Computed values

The etch step (*Si)SiH2(OH) + HF(g) + H2O(g) → *SiH + H2O(g) + SiH2F(OH)(g) (HF breaking the last Si-Si back bond, with H2O as the proton's relay) on Si(111):H with one H per top Si (A = 1.15 nm² per surface cell) was studied in r2SCAN+rVV10, where its length of the new Si-H bond in the product equals 1.50 Å.